{"compound": "HfSnO₄", "space_group": "Cmmm, No. 65", "system": "(100)-plane biaxial strain: +0.8%", "method": "DFT-PBE", "mean atomic volume [A^3/atom]": 12.8}